compound; space group; functional; ΔH_mix relative to GaSb (F-43m) and GaAs (F-43m) [meV per atom]
Ga4SbAs3; P-43m, no. 215; DFT-LDA; 25.00